PBE predicts that SiB3N4 in P-3m1 has a density of 2.01 g/cm³, an energy above competing phases of 144 meV/atom and a cohesive energy of 6.58 eV/atom. r²SCAN+U predicts that MnVO3 in Cc has a density of 4.92 g/cm³ and an energy above competing phases of 63 meV/atom. PBE gives ordered Rb0.25Li0.75Br in Pmn21 a density of 2.84 g/cm³, an energy above competing phases of 34 meV/atom and a cohesive energy of 2.98 eV/atom. r2SCAN predicts that sodium monosulfide (Na2S) in Cmce has a density of 1.97 g/cm³, an energy above competing phases of 80 meV/atom and a cohesive energy of 2.90 eV/atom. In the lab, Na2S (Fm-3m) shows a density of 1.86 g/cm³ (printed as specific gravity). In the lab, Na2S (antifluorite, Fm-3m) shows a cohesive energy of 207.4 kcal/mol. r²SCAN+rVV10 gives novgorodovaite (Ca2(C2O4)Cl2·2H2O) a density of 2.48 g/cm³, an energy above competing phases of 1 meV/atom and a cohesive energy of 4.91 eV/atom. r2SCAN gives CaGa2Ge2 in I4/mmm a density of 5.08 g/cm³, a cohesive energy of 3.32 eV/atom and a states at Fermi level of 0.35 per eV per atom. r²SCAN+rVV10 predicts that TlHgCl3 in P3121 has a density of 5.96 g/cm³, an energy above competing phases of 41 meV/atom and a cohesive energy of 2.39 eV/atom. r²SCAN+rVV10 predicts that RbCuBr3Cl in C2 has a density of 4.01 g/cm³, an energy above competing phases of 59 meV/atom and a cohesive energy of 2.74 eV/atom. r2SCAN gives KCa(OH)3 in P1 a density of 2.18 g/cm³, an energy above competing phases of 44 meV/atom and a cohesive energy of 4.07 eV/atom. r²SCAN+rVV10 predicts that Ra2MnO4 in Fmm2 has a density of 8.70 g/cm³, an energy above competing phases of 39 meV/atom and a cohesive energy of 5.19 eV/atom. PBE gives Li2MgI4 in Fd-3m a density of 3.89 g/cm³, an energy above competing phases of 50 meV/atom and a cohesive energy of 2.54 eV/atom. r2SCAN predicts that caesium tetrafluoroargentate(III) (CsAgF4) in P-62m has a density of 4.62 g/cm³, an energy above competing phases of 69 meV/atom and a cohesive energy of 3.04 eV/atom. r²SCAN+D4 gives (C2H6O)(Cl2) in P21/m a density of 1.53 g/cm³ and an energy above competing phases of 299 meV/atom. r2SCAN predicts that GdLuCu2Ge2 in P3m1 has a density of 9.03 g/cm³, an energy above competing phases of 0 meV/atom, a cohesive energy of 4.70 eV/atom and a states at Fermi level of 0.15 per eV per atom. r²SCAN+D4 predicts that 1T-platinum(IV) selenide in P-3m1 has a density of 9.06 g/cm³, an energy above competing phases of -108 meV/atom and a states at Fermi level of 0.03 per eV per atom. Experiment gives it a density of 9.53 g/cm³. PBE gives Ta4AlGe in I422 a density of 13.33 g/cm³, an energy above competing phases of 34 meV/atom, a cohesive energy of 6.88 eV/atom and a states at Fermi level of 0.59 per eV per atom.